Compound & System & Method & Remark & Result \\
\hline
hcp Ru(0001) / B20 CoSi(001) junction & stack given from the bottom upwards, 15:5 matched surface cells, coherency strain up to 1.2%, azimuthal misorientation 3° between successive crystals' close-packed rows & r2SCAN & an idealized interface & Q_Bader/A of the lower Ru -1.5 e/nm²; net Bader charge per area of the upper CoSi 1.5 e/nm² \\
the hcp Ru(0001) / Ti-terminated C49 TiSi2(010) junction & listed from the bottom up, matched at 12:6 surface cells, strained by up to 1.8%, each crystal's close-packed rows turned from the last one's by 14° & r2SCAN & an idealized interface & Q_Bader/A of the lower Ru -3.7 e/nm²; net Bader charge per area of the upper TiSi₂ 3.7 e/nm² \\
the hcp Ru(0001) / Pnma Ru2Si(010) junction & listed from the bottom up, matched at 12:2 surface cells, strained by up to 2.6%, each crystal's close-packed rows turned from the last one's by 5° & r2SCAN & an idealized interface & Q_Bader/A of the lower Ru -0.6 e/nm²; net Bader charge per area of the upper Ru₂Si 0.6 e/nm² \\